{"formula": "Y3AsO6", "sg": "No. 148", "xc": "MACE-MPA-0 (machine-learned potential)", "volume [Å³ per atom]": 14.8}
{"formula": "TiCu5", "sg": "F-43m", "case": "+0.5% uniaxial strain along [110]", "xc": "HSE06", "volume [Å³ per atom]": 12.9}